First-principles data

hexagonal stannous oxide in P63mc
functional: r2SCAN, of the electrons alone, at long wavelengths
double refraction: 0.943
refraction index: 2.531
experiment: SnO (P4/nmm): refractive index = 2.78 (at 589 nm)

AgBS2 in I-42d
functional: r2SCAN, of the electrons alone, at long wavelengths
double refraction: 0.121
refraction index: 2.653

hexagonal IrTa3O9 in P6322
functional: r2SCANh, of the electrons alone, at long wavelengths
double refraction: 0.141
refraction index: 2.411

calcium metaborate(I)
functional: HSE06, of the electrons alone, at long wavelengths
double refraction: 0.128
refraction index: 1.616

hexagonal cesium tetragermanate in P63/m
functional: r2SCANh, of the electrons alone, at long wavelengths
double refraction: 0.038
refraction index: 1.761

monoclinic Li13I17 in C2
functional: r2SCAN, of the electrons alone, at long wavelengths
double refraction: 0.279
refraction index: 2.066

rhombohedral Sr2ThSi2O8 in R-3m
functional: r2SCAN, of the electrons alone, at long wavelengths
double refraction: 0.010
refraction index: 1.881

trigonal gallium orthovanadate in P3121
functional: r2SCAN, of the electrons alone, at long wavelengths
double refraction: 0.024
refraction index: 1.804

monoclinic Cu2Ti3Nb2O12 in C2
functional: HSE06, of the electrons alone, at long wavelengths
double refraction: 0.100
refraction index: 2.125

tetragonal Au4SiO8 in P-4m2
functional: r2SCANh, of the electrons alone, at long wavelengths
double refraction: 0.470
refraction index: 2.316

wolframite indium orthotantalate in P2/c
functional: HSE06, of the electrons alone, at long wavelengths
double refraction: 0.075
refraction index: 2.058

Li3MgZrNb3W4O24 in Pmm2
functional: r2SCAN, of the electrons alone, at long wavelengths
double refraction: 0.213
refraction index: 2.206

triclinic aluminium titanate in P-1
functional: r2SCAN, of the electrons alone, at long wavelengths
double refraction: 0.156
refraction index: 1.953
experiment: Al2TiO5 (orthorhombic, Cmcm): refractive index = 2.04 (at 589 nm, greatest principal value)

tetragonal silicon dicarbide in P43212
functional: r2SCANh, of the electrons alone, at long wavelengths
double refraction: 0.055
refraction index: 3.227

orthorhombic calcium difluoride in Pnma
functional: r2SCAN, of the electrons alone, at long wavelengths
double refraction: 0.004
refraction index: 1.527
experiment: CaF2 (Fm-3m): size of the birefringence = 0.0025 (evaporated film, from columnar microstructure, optic axis normal to film), refractive index = 1.42 (approximate, infrared)

hexagonal carborundum in P6222
functional: r2SCANh, of the electrons alone, at long wavelengths
double refraction: 0.012
refraction index: 3.106
experiment: SiC (moissanite, P63mc): refractive index = 2.67; SiC (α (4H or 6H)): size of the birefringence = 0.043 (single crystal, at 589 nm)